First-principles data

Compound  Symmetry  System  Functional  Calculated E_gap [eV]
MgPbCdZnTe4  P2/m  on the lattice of MgPbCdSnTe4  HSE06  0.45